Computed values

harmonic transition-state theory on RPBE//rev-vdW-DF2 run on the reaction MoOBr2* → MoOBr* + Br* on Mo(111) (remark: the saddle has no imaginary mode on a rigid slab) finished: decadic logarithm of the forward rate coefficient in s⁻¹ at 200 °C = 11.4, decadic logarithm of the forward rate coefficient in s⁻¹ at 300 °C = 11.7, decadic logarithm of the forward rate coefficient in s⁻¹ at 400 °C = 11.8, log10 kb (s⁻¹ per site, unit coverages) at 300 °C = 8.9
harmonic transition-state theory on rev-vdW-DF2 run on surface reaction CH2C(O)CHC(CH)O_ads → CH2C(O)CHC(C)O_ads + H_ads on single-crystal Ru(10-11) (remark: this method missed its lab check on barriers) finished: decadic logarithm of the forward rate coefficient in s⁻¹ at 200 °C = 9.4, decadic logarithm of the forward rate coefficient in s⁻¹ at 300 °C = 10.2, decadic logarithm of the forward rate coefficient in s⁻¹ at 400 °C = 10.7, log10 kb (s⁻¹ per site, unit coverages) at 300 °C = 5.6
harmonic transition-state theory on RPBE//rev-vdW-DF2 run on the reaction CH3CH2CH2C* → CH3CH2CHC* + H* on Rh(211) finished: decadic logarithm of the forward rate coefficient in s⁻¹ at 200 °C = 9.5, decadic logarithm of the forward rate coefficient in s⁻¹ at 300 °C = 10.0, decadic logarithm of the forward rate coefficient in s⁻¹ at 400 °C = 10.5, log10 kb (s⁻¹ per site, unit coverages) at 300 °C = 7.7
harmonic transition-state theory on optB88-vdW//rev-vdW-DF2 run on reaction Ir(MeCp)(chd)* + O* → Ir(cyclo[C(CH2)CHCHCHCH])(chd)* + OH* on Ir(111) precovered with 5.0 O per nm², 1.61 nm² cell, chd: 1,3-cyclohexadiene (remark: the same calculation in rev-vdW-DF2 missed its lab check on clean surfaces' barriers; may be too fast, as any rise to the separated fragments isn't counted) finished: log10 of the forward rate constant in s⁻¹ at 200 °C, per site at unit coverages = -0.9, log10 of the forward rate constant in s⁻¹ at 300 °C, per site at unit coverages = 1.4, log10 of the forward rate constant in s⁻¹ at 400 °C, per site at unit coverages = 3.0